Computed values

| compound | functional | remark | helper's saddle energy on oxide [eV] |
|---|---|---|---|
| HF in the presence of trifluoroacetic acid (TFA) at 265 °C and 15000 Pa | B3LYP-D3(BJ) | the pressure is the additive's, beside 1,000 Pa of HF | 0.26 |